r²SCAN + Landauer transport predicts that H at the Σ5 (310)[001] symmetric tilt grain boundary in fcc Cu (interstitial impurity, 1.24 impurity atoms per nm²) (remark: this method missed its lab check on pure metals' clean boundaries; may not be converged) has an excess specific resistance relative to the clean boundary of 0.019 fΩ m², a specific resistance of 0.171 fΩ m², a mean electron reflectance of 16.4 % and a Landauer G/A of 0.9564 ×10¹⁵ S/m².
hybrid DFT (HSE06) gives substitutional Mn on the Mo site next to Te vacancy in freestanding 2H-MoTe2 monolayer (remark: not checked against measurements) a complex binding energy (neutral defects, isolated defects minus complex) of 1.13 eV.
PBEsol ΔSCF on r²SCAN+rVV10 geometries predicts that a C atom (in C2HF3O2; bonded to 2 O and C, and to Si of the surface) of reacted CF3COOH (inserted into a surface Si-Si bond) on (OH + H)/Si(100)-(2×1) (one pair per dimer, all OH on one side of the row) (adsorbed at an areal density of 0.85/nm²) (remark: other products may be lower) has a C 1s core ionization energy (relative to the vacuum level of the surface with no adsorbate, calibrated using one experimental peak) of 292.25 eV.
r²SCAN+rVV10 predicts that polar orthorhombic (Pca21) Hf0.5Zr0.5O2 with Ti on 6.25% of the cation sites (mechanically free, single SQS configuration Hf15Zr15Ti2O64, uniform polarization flip, spacer layers turn polar and polar layers turn into spacers) (remark: not checked against measurements) has an energy of the polarization-reversed state with respect to the starting state, for a fixed dopant arrangement of 0.0 meV per formula unit and a spontaneous polarisation along c, taken as half the switched charge of 53.5 μC cm⁻².
HSE06 on r²SCAN geometries gives an O atom (bonded to 1 Ga and 2 Zn; 3.99 Å from the defect) at an O vacancy (charge 0; the missing O was bonded to 1 In, 2 Ga and 1 Zn; nearest metals Ga at 1.5 Å, Ga at 1.7 Å, Zn at 2.2 Å, In at 2.4 Å and Ga at 3.5 Å) in amorphous InGaZnO4 (remark: such values missed their lab check; a learned potential made the glass) a C_Q(¹⁷O) of -4.54 MHz.
RPBE gives the all-(111) fcc Rh/rock-salt TaN/fcc Rh junction with 7 atomic planes of Ta-terminated TaN (lowest layer named first, shared in-plane supercell holding 4:3:4 surface cells, peak strain 0.1%, angle between close-packed rows across the lower interface 30°, across the upper 30°, metal on both sides oriented alike) (remark: the same calculation in r2SCAN missed its lab check; an idealized interface) an adhesion energy between the TaN and the upper Rh of 5.12 J/m².
hybrid DFT (HSE06) gives polar orthorhombic ZrO2 whose cation sites are 6.25% Gd and 6.25% Ga, with 3.12% of the O sites vacant to compensate (no applied stress, one SQS realization with cell contents Zr28Gd2Ga2O62) an orientationally averaged static dielectric constant, clamped cell of 35.2, an ε11^S (static, a = long axis) of 20.3, a low-frequency dielectric constant along [010], clamped cell of 26.6 and an εcc(0) at fixed strain, c being the polar axis of 58.9.
r²SCAN+rVV10 gives the reaction Si-O + H2 → Si-H + H-O of one molecule with one Si-O bond in Si30C10O55H30 supercell representing OSG (SiCOH) with 1 terminal methyl per 3 Si (for one representative 1.61 Å Si–O bond, attacked Si coordinated by 4 O, leaving O by 2 Si, Si–O–Si angle 142°) (remark: the glass is a bond-switching model) a ZPE(pre-reaction complex) − ZPE(free molecule) − ZPE(empty glass) of 0.03 eV, a ZPE(TS) − ZPE(free gas) − ZPE(empty glass) of 0.13 eV and a ΔE_ZPE for the reaction (starting from the free gas and the empty glass) of 0.23 eV.
transition-state theory on r²SCAN+rVV10 predicts that the reaction [C5H7O2]* + Hf(NEtMe)4 → NEtMe* + [C5H7O2]Hf(NEtMe)3* (Hf(NEtMe)4 = tetrakis(ethylmethylamido)hafnium) at a full inhibitor layer of acetylacetone (enol) (bound by Hacac + OH* → C5H7O2* + H2O; 3.3 per nm²) on amorphous HfO2 with 6.7 OH per nm² (1.19 nm² cell, gas at 10 Pa) (remark: not checked against measurements; a higher saddle may lie on the way; a product has no bond to the surface, and might desorb; an unconfirmed saddle; crowded by its periodic images; one patch of a glass that a learned potential made; with estimated vibrations) has a log10 of the net rate per site in s⁻¹ at 150 °C, ignoring competing reactions of -27.7, a log10 of the net rate per site in s⁻¹ at 250 °C, ignoring competing reactions of -23.8 and a log10 of the net rate per site in s⁻¹ at 350 °C, ignoring competing reactions of -21.1.
optB88-vdW//rev-vdW-DF2 predicts that SiH2F* → SiH2* + F* on Ru(0001) (remark: not checked against measurements) has a reaction energy E_rxn, non-interacting separate adsorbates of 1.03 eV.
RPBE gives Zr at the coincidence boundary between Mo (001) and TiN (001) (one solute atom per 0.79 nm², with TiN strained -0.7% and -0.7% to fit a 8:9 surface-cell match at 45° rotation) (remark: the same calculation in r2SCAN missed its lab check; an idealized interface, with no sites tried inside the TiN) a ΔW_sep per solute atom (Rice-Wang), solute on the TiN fracture surface, negative for embrittlement of 4.22 eV.
r²SCAN-D4//ωB97X-D3(BJ) predicts that the gas-phase dissociative ionization e⁻ + HfCl(NMe2)2 → Hf(NMe2)2 + Cl⁺ + 2 e⁻ (remark: not checked against measurements) has an Eth (thermochemical, 0 K) of 18.63 eV.
DFT (r2SCAN) predicts that an O atom (neighbours Ga at 1.91 Å (which has 3 O), Zn at 1.95 Å (4 O), Ga at 1.96 Å (5 O), Zn at 2.04 Å (4 O); 2.73 Å from the defect) at an O vacancy (charge +1; the missing O was bonded to 1 In, 1 Ga and 1 Zn; nearest metals Ga at 2.0 Å, Zn at 2.2 Å, In at 2.3 Å, In at 2.9 Å and Zn at 3.2 Å) in non-crystalline In–Ga–Zn oxide with [In]:[Ga]:[Zn] = 2:1:3 (remark: a learned potential made the glass; this form is never the stable one in HSE06) has an atomic s spin population ρs in the PAW sphere of 0.005 electrons and an α minus β p-electron population in the atom's PAW sphere of 0.042 electrons.
r²SCAN on HSE06 geometries predicts that a pair made of a carbon-on-nitrogen substitution and oxygen in an interstitial position in beta-Si3N4 (charge +2, spin 1/2, on the N site with 3 Si at a mean 1.73 Å, about C1 symmetry, nucleus: O with 1 C at 1.38 Å and 2 Si at 1.78 to 1.81 Å, part of the defect, 1.38 Å from the atom with the most spin) has an oxygen-17 quadrupole coupling constant (QCC) of 9.13 MHz and a spin density integrated over the atom's Voronoi cell of 0.048 electrons.
DFT (r2SCAN) predicts that substitutional N on the O site in amorphous Ga-Zn-O (Ga:Zn = 1:5) (charge +1, as N bonded to an O, with O bonded to Zn at 2.03 Å, Zn at 2.06 Å, Zn at 2.36 Å, and N bonded to Ga at 1.91 Å, Zn at 1.97 Å, Zn at 1.98 Å) (remark: a learned potential made the glass) has a d_O-N of 1.545 Å, a highest harmonic vibrational frequency of the defect atoms (host fixed) of 756 cm⁻¹, a q_Bader of that O of -0.88 e and a q_Bader of that N of -0.94 e.
scalar-relativistic PBE0 predicts that an isolated pair of neutral Nb and Ta atoms (lowest electronic state found, relative to the separate atoms) (remark: not checked against measurements; lacks spin-orbit coupling, which matters here) has an interaction energy at a separation of 1.8 Å of -1.252 eV and an interaction energy at a separation of 2 Å of -3.403 eV.
ωB97M-V//ωB97X-D3(BJ) gives the gas-phase ion-pair formation e⁻ + iPr-amd → (CH3)2CHNC(CH3)NC(CH3)2⁺ + H⁻ + e⁻ (parent molecule: the neutral radical of the N,N'-diisopropylacetamidinato ligand) (remark: not checked against measurements) an Eth (thermochemical, 0 K) of 8.40 eV.
transition-state theory on PBE0-D3(BJ) gives the gas-phase reaction InH2(OMe) → InH + MeOH (remark: not checked against measurements) a log10 of the high-pressure-limit rate constant in s⁻¹ at 200 °C of -5.3, a log10 of the high-pressure-limit rate constant in s⁻¹ at 300 °C of -2.0 and a log10 of the high-pressure-limit rate constant in s⁻¹ at 400 °C of 0.3.
HSE06 on r²SCAN geometries predicts that an In atom (bonded to 6 O; to 5 O without the defect; 3.36 Å from the defect) at interstitial H (charge -1; as H on metal; nearest metals Zn at 1.6 Å, In at 2.0 Å, Zn at 3.0 Å, Ga at 3.1 Å and Zn at 3.2 Å) in amorphous In-Ga-Zn oxide (In:Ga:Zn = 5:1:6) (remark: such values missed their lab check, which had only other elements; a learned potential made the glass; usually not the lowest form at this charge) has a nuclear quadrupole interaction constant C_Q(¹¹⁵In) of 151 MHz.
DFT (PBEsol) gives a single Cu adatom on the Mo_0.75Al_0.25 top layer of Mo(110) (remark: the same calculation in r2SCAN+rVV10 missed its lab check on metal adatoms; the added element's arrangement is assumed) an atomic adsorption energy with respect to the isolated atom (negative means binding) of -3.677 eV.
ωB97M-V//ωB97X-D3(BJ) gives the gas-phase ion-pair formation e⁻ + CuCl(py) → CuCl⁻ + pyridine⁺ + e⁻ (py: pyridine) (remark: not checked against measurements) an Eth (thermochemical, 0 K) of 9.69 eV.
HSE06 on r²SCAN geometries gives an O atom (bonded to 1 In, 1 Ga and 1 Zn; 3.24 Å from the defect) at an O vacancy holding one H (charge +1; as H on metal; the missing O was bonded to 1 In and 2 Ga; nearest metals Ga at 1.8 Å, In at 2.1 Å, Ga at 2.8 Å, Ga at 3.2 Å and Ga at 3.2 Å) in amorphous In-Ga-Zn oxide (In:Ga:Zn = 1:3:2) (remark: such values missed their lab check; a learned potential made the glass) a C_Q(¹⁷O) of 6.11 MHz.
PBE0-D3(BJ) gives the gas-phase reaction Fe(dmp)3 → Fe(dmp)2 + dmp (dmp: 3-dimethylaminopropyl) (remark: a ground state's spin is unsure) a r(Fe-C), leaving ligand, reactant geometry of 2.012 Å, a r(Fe-N), leaving ligand, reactant geometry of 2.934 Å, a cumulative Wiberg-Mayer bond order of the leaving ligand to the remaining fragment of 0.68, a reciprocal of the compliance constant of the bond that breaks of 163 N/m, a net Bader charge on the leaving group in the reactant of -0.32 e and an electronic dissociation energy to unrelaxed fragments of 220 kJ/mol.
PBE0-D3(BJ)//ωB97X-D3(BJ) gives the gas-phase dissociative ionization e⁻ + Si2Br6 → SiBr3SiBr2⁺ + Br + 2 e⁻ (parent molecule: hexabromodisilane) (remark: not checked against measurements) an Eth (thermochemical, 0 K) of 11.10 eV.